Calculated properties

compound, case, theory, remark, E(top layer) − E(layer 9) [eV]
H/Si(001)-(2×1) with ε∥ = +1.5%, "neutral N atom on Si's site, cell cross-section 2.44 nm² parallel to the surface", HSE06-D3(BJ)//r2SCAN+rVV10, r2SCAN+rVV10 missed its lab check; includes a rearrangement of the surface; its electronic state is in doubt, -0.88